First-principles data

DFT-r2SCAN run on TiFeCoGa [F-43m, no. 216] finished: electronic density of states near the Fermi level (within about 0.4 eV) = 0.273 states/eV per atom